SnGe in P-3m1, (10-10) facet, 11.1-Å-thick slab passivated with hydrogen; DFT-r2SCAN (remark: doubtful); density of states N(E) averaged over approximately E_F ± 0.2 eV 0.045 states/eV per atom
LaOs2Si2 in I4/mmm; BLYP; density of states N(E) averaged over approximately E_F ± 0.2 eV 0.462 states/eV per atom
CoNiGe2 in Pmn21, (010) facet, 15.8 Å thick layer; DFT-PBE; density of states N(E) averaged over approximately E_F ± 0.2 eV 0.661 states/eV per atom
IrCo3 in Cmc21, (110) surface, 4.4 Å film; PW91; density of states N(E) averaged over approximately E_F ± 0.2 eV 1.315 states/eV per atom; spin polarisation near the Fermi level -62.42 %; largest local spin magnetic moment μ_spin 1.923 μ_B
fluorite-type CoSi2 in Fm-3m, (111) facet, 12.4 Å thick layer; vdW-DF; density of states N(E) averaged over approximately E_F ± 0.2 eV 0.537 states/eV per atom
NaHg2 in P6/mmm, (10-10) facet, 9.0 Å thick layer; revPBE; density of states N(E) averaged over approximately E_F ± 0.2 eV 0.287 states/eV per atom
1T-TaS2 in P-3m1; PBE+D3(BJ); density of states N(E) averaged over approximately E_F ± 0.2 eV 0.465 states/eV per atom; mean magnitude of the group velocity on the Fermi surface 5.600 10⁵ m/s
BaMn2P2, slab model of the (101) surface, ca. 11 Å thick; DFT-r2SCAN; density of states N(E) averaged over approximately E_F ± 0.2 eV 0.491 states/eV per atom; spin polarisation near the Fermi level -7.64 %; largest local spin magnetic moment μ_spin 3.024 μ_B
MnAu2Al in Fm-3m; LDA (VWN); density of states N(E) averaged over approximately E_F ± 0.2 eV 0.414 states/eV per atom; mean magnitude of the group velocity on the Fermi surface 7.713 10⁵ m/s; spin polarisation near the Fermi level -25.61 %; largest local spin magnetic moment μ_spin 3.709 μ_B
TaNb2Ru9 in P-3m1, (0001) facet, 13.3 Å thick layer; PW91; density of states N(E) averaged over approximately E_F ± 0.2 eV 1.026 states/eV per atom
RuPd2NiGe2 in P-4m2; DFT-PBEsol; density of states N(E) averaged over approximately E_F ± 0.2 eV 0.790 states/eV per atom
PdAg3 in P-6m2; DFT-PBE; density of states N(E) averaged over approximately E_F ± 0.2 eV 0.355 states/eV per atom; mean magnitude of the group velocity on the Fermi surface 8.730 10⁵ m/s
B2 RuTi, (110) facet, 10.9 Å thick layer; PBE+SOC; density of states N(E) averaged over approximately E_F ± 0.2 eV 0.692 states/eV per atom
TiGe2, slab model of the (010) surface, ca. 11 Å thick; DFT-PBEsol; density of states N(E) averaged over approximately E_F ± 0.2 eV 0.536 states/eV per atom
ThSi2-type BaGe2 in I41/amd, (110) facet, 5.0 Å thick layer; BLYP; density of states N(E) averaged over approximately E_F ± 0.2 eV 0.256 states/eV per atom
WMoN2 in Pmm2, (110) facet, 9.1 Å thick layer; RPBE; density of states N(E) averaged over approximately E_F ± 0.2 eV 0.663 states/eV per atom
CoNi2Si6 in Immm, (100) surface, 5.7 Å film; DFT-r2SCAN (remark: doubtful); density of states N(E) averaged over approximately E_F ± 0.2 eV 0.472 states/eV per atom
TiPdSi2 in Pmn21, (100) facet, 5.9 Å thick layer; DFT-PBE; density of states N(E) averaged over approximately E_F ± 0.2 eV 0.636 states/eV per atom
AuCuSb2 in P-3m1; DFT-PBE; density of states N(E) averaged over approximately E_F ± 0.2 eV 0.438 states/eV per atom; mean magnitude of the group velocity on the Fermi surface 7.974 10⁵ m/s
δ-TiN, (110) facet, 8.9 Å thick layer; DFT-PBE; density of states N(E) averaged over approximately E_F ± 0.2 eV 0.397 states/eV per atom
rock-salt InP, (110) facet, 7.7 Å thick layer; DFT-PBEsol; density of states N(E) averaged over approximately E_F ± 0.2 eV 0.335 states/eV per atom
Hf3ZrSe7Te in Cm, 2D sheet, 1 ML; PBE+D3(BJ) (remark: doubtful); density of states N(E) averaged over approximately E_F ± 0.2 eV 0.097 states/eV per atom
Cu, slab model of the (001) surface, around 11 angstroms thick, outermost copper swapped out for platinum; DFT-PBEsol (remark: doubtful); density of states N(E) averaged over approximately E_F ± 0.2 eV 0.638 states/eV per atom
alpha-SnO; DFT (LDA); density of states N(E) averaged over approximately E_F ± 0.2 eV 0.040 states/eV per atom
hcp Ag in P63/mmc; PBE+D3(BJ); density of states N(E) averaged over approximately E_F ± 0.2 eV 0.283 states/eV per atom
PdPb2 in I4/mcm, (101) facet, 11.1 Å thick layer; DFT (LDA); density of states N(E) averaged over approximately E_F ± 0.2 eV 0.465 states/eV per atom
PtPdGe2 in Pmc21, (010) facet, 12.3 Å thick layer; DFT-r2SCAN; density of states N(E) averaged over approximately E_F ± 0.2 eV 0.449 states/eV per atom
MgY2C2 in P-6m2, (11-20) facet, 5.6 Å thick layer; DFT-PBEsol; density of states N(E) averaged over approximately E_F ± 0.2 eV 0.548 states/eV per atom
FeB-type TiSi in Pnma; DFT-PBEsol; density of states N(E) averaged over approximately E_F ± 0.2 eV 0.299 states/eV per atom
MnCoCuAl in P4mm, (110) facet, 6.3 Å thick layer; DFT-PBE (remark: not the ground state); density of states N(E) averaged over approximately E_F ± 0.2 eV 0.592 states/eV per atom; spin polarisation near the Fermi level -7.66 %; largest local spin magnetic moment μ_spin 3.515 μ_B
Ir4Pt in I4/m; DFT-PBEsol; density of states N(E) averaged over approximately E_F ± 0.2 eV 1.043 states/eV per atom
CoPd, slab model of the (11-20) surface, around 8 angstroms thick, outermost palladium swapped out for iron; DFT-PBE; density of states N(E) averaged over approximately E_F ± 0.2 eV 1.063 states/eV per atom; spin polarisation near the Fermi level -72.03 %; largest local spin magnetic moment μ_spin 2.963 μ_B